According to DFT-HSE06, HfZrGe2O8 (Cm, monoclinic) has a mean distance from the Zr site to its 6 nearest neighbours of 2.081 Å.
According to r2SCAN0+SOC, Ga2AlBP4 (R3m, rhombohedral) has a calculated smallest direct gap of 2.508 eV.
According to DFT-HSE06, TiZrCGe (P-6m2, hexagonal) has a volume of 14.7 Å³/atom.
At the PET-OMAD-S (machine-learned potential) level, Au2Ga2S3Se (C2) (on the lattice of Ag2Ga2S3Se) (remark: without LO-TO splitting) shows a highest zone-center phonon frequency of 336 cm-1.
At the HISS+SOC level, Ba2LiAuAs2 (P-6m2, hexagonal) ((10-10)-plane biaxial strain: +2%) shows an energy relative to the unstrained cell of 6.733 meV/atom and a mean in-plane stress, positive in tension of 1.912 GPa.
According to DFT-r2SCAN, CuHg2BSe4 (I-4, tetragonal) has a volume of 22.4 Å³/atom.
At the DFT-PBEsol level, HfNiSi (Pnma, orthorhombic) shows a bulk modulus of 187 GPa.
According to DFT-HSE06, YZr2N3 (I4/mmm) (-0.5% biaxial strain in the (001) plane) has a volume of 12.5 Å³/atom.
According to rVV10, CTe2 (Pa-3) has a calculated smallest direct gap of 1.151 eV.
At the SevenNet-0 (machine-learned potential) level, TaNbC2 (R3m, rhombohedral) (remark: without LO-TO splitting) shows a highest zone-center phonon frequency of 649 cm-1.
At the DFT-r2SCAN level, GaAl3N2As2 (P3m1, trigonal) shows a lowest optical phonon at the zone centre (negative if imaginary) of 60.16 cm⁻¹.
According to DFT-HSE06, Hf2Cr3Mn (R-3m) (+1.2% uniaxial strain along [11-20]) has a density of states within about 0.2 eV of the Fermi level of 0.402 states/eV per atom, an energy relative to the unstrained cell of 0.673 meV/atom and a uniaxial stress, positive in tension of 1.557 GPa.
At the DFT-r2SCAN level, Be2Zn3CdSe4Te2 (P1, triclinic) shows a static dielectric constant of 9.7.
According to optB88-vdW, Hf2TiSSe5 (Cm) (at 1.5 GPa) (remark: doubtful: the gap is so narrow that the bands may be crossed or inverted) has a calculated band gap of 0.02 eV.
According to evGW0@PBEsol, SrMg2O3 (Immm, orthorhombic) has a calculated band gap of 5.52 eV.
According to DFT-PBEsol, VRuTaO6 (P4_2nm, tetragonal) has a volume of 10.5 Å³/atom.